## Ru4CuNi (P-3m1), 1 + 1 superlattice
PBEsol results
density of states within about 0.4 eV of the Fermi level: 1.169 states/eV per atom

## cubic ordered Nb$_3$Al$_{0.5}$Ga$_{0.5}$ (Pm$\bar{3}$, #200), periodic 1/1 multilayer
PBE results
density of states within about 0.4 eV of the Fermi level: 1.233 states/eV per atom

## trigonal N$_3$NbTaZr (P3m1, #156)
PBE results
density of states within about 0.4 eV of the Fermi level: 0.409 states/eV per atom

## SrGa2 (I41/amd)
r²SCAN results
density of states within about 0.4 eV of the Fermi level: 0.515 states/eV per atom

## hexagonal Co$_2$MoRu$_4$W (P$\bar{6}$m2, #187), periodic 1/1 multilayer
PBE results
density of states within about 0.4 eV of the Fermi level: 1.171 states/eV per atom
spin polarisation near the Fermi level: -6.08 %
largest spin moment on one atom: 1.349 μB

## monoclinic C$_3$N$_3$Nb$_4$Ta$_2$ (Pm, #6), periodic 1/1 multilayer
PBE results
density of states within about 0.4 eV of the Fermi level: 0.529 states/eV per atom

## monoclinic PdPtTe$_2$ (P2$_1$/m, #11)
r2SCAN+rVV10 results
density of states within about 0.4 eV of the Fermi level: 0.465 states/eV per atom

## monoclinic Co$_2$Ni$_4$PdPt (P2/m, #10), periodic 1/1 multilayer
PBE results
density of states within about 0.4 eV of the Fermi level: 1.289 states/eV per atom
spin polarisation near the Fermi level: -68.42 %
largest spin moment on one atom: 1.890 μB